compound; space group; case; theory; remark; result
Cu2CrSe4; -; Bi at the Cu position in a sheet, 1 of 8 replaced; HISS; -; "net spin magnetic moment per cell 2 μ_B; maximum local spin moment 2.550 μ_B"
Mg2ZnSi (010) surface; Amm2; thickness t = 11.7 Å; DFT-HSE06; -; calculated band gap 0.00 eV
MnGa3; Fmmm; -; DFT-PBEsol; doubtful: two programs disagree under PBEsol; compression modulus 108 GPa
In2AlSb3 (100) surface; Pmmn; thickness t = 10.0 Å; DFT-PBEsol; -; DOS near EF (about ±0.2 eV) 0.360 states/eV per atom
B20 PdGa (001) surface; -; thickness t = 7.3 Å; N12; -; workfunction 4.19 eV
TiSi3O8; Pmmm; neutral O vacancy (site 4 of 4), 36-atom cell, from the pure elements; DFT-PBEsol; doubtful: the cell isn't fully relaxed; formation energy 5.13 eV
TiAgCuAl; P4mm; (110) surface, 8.0 Å film; DFT-PBEsol; -; calculated band gap 0.00 eV
CaAg2TeSe4 (110) surface; Imma; thickness t = 14.1 Å; SG4; doubtful: it includes the strain energy of another functional's geometry; surface formation energy 0.30 J m-2
ordered SnS1.5Se0.25Te0.25; Cm; In at the Sn position (next to 5 S and 1 Te), 1 of 8 replaced; AM05; -; "net spin magnetic moment per cell 0.974 μ_B; maximum local spin moment 0.445 μ_B"
Rh7Al; Fm-3m; Au at the Rh position (next to 2 Al and 10 Rh), 1 of 28 replaced; DFT-HSE06; -; DOS near EF (about ±0.4 eV) 0.633 states/eV per atom
IrGa2 (10-10) surface; P-62m; thickness t = 18.4 Å; DFT-PBEsol; -; surface formation energy 1.49 J m-2
LaRuZn; -; (10-10) surface slab, ~12 Å thick, indexed on the ordered crystal's axes, outermost La replaced by Pr; DFT-PBEsol; -; workfunction 3.42 eV
Pd3CuZn2; P4/mmm; neutral Zn antisite on the Pd site (next to 4 Cu, 6 Pd and 4 Zn), 24-atom simulation cell; SCAN; -; DOS near EF (about ±0.4 eV) 0.320 states/eV per atom
ordered GaTe0.25S0.75; Cm; -; HISS+SOC; -; calculated band gap 2.33 eV
Ba2GeNAs (010) surface; P2_1/m; thickness t = 4.2 Å; GW (G0W0 from r²SCAN); -; calculated band gap 2.13 eV
BaIrGe3; I4mm; Sb at the Ge position (4-fold site), 1 of 15 replaced; DFT-HSE06; -; DOS near EF (about ±0.4 eV) 0.288 states/eV per atom
SrMgGa4 (11-20) surface; P-6m2; thickness t = 6.6 Å; HISS; -; DOS near EF (about ±0.2 eV) 0.389 states/eV per atom
FrLiMgTe2; I-4m2; neutral Mg vacancy defect, pure-element reservoirs, 25-atom supercell; DFT-PBEsol; -; formation energy 3.92 eV
La3AuS6; P-1; Y at the La position (7-fold site), 1 of 9 replaced; AM05; doubtful: it includes the strain energy of another functional's geometry; substitution energy E_sub 0.29 eV
InBP2 (11-20) surface; P3m1; thickness t = 9.0 Å; DFT-HSE06; -; EA 3.92 eV
BiSb5Te8; Immm; -; AM05; doubtful: it includes the strain energy of another functional's geometry; E_f -0.09 eV/atom
KAsF6; C2/m; (001) surface, 16.8 Å film; DFT-HSE06; -; VBM depth below vacuum 11.32 eV
Nb3W2Mo4; P-3m1; (10-10) surface, 11.7 Å film; r²SCAN+SOC; doubtful: it includes the strain energy of another functional's geometry; surface formation energy 3.25 J m-2
PtCu2Al; P4/mmm; neutral Cu-on-Pt antisite, 32-atom cell; DFT-r2SCAN; -; "average outward breathing displacement of the defect's nearest neighbours -0.023 Å; largest host-atom relaxation distance 0.039 Å"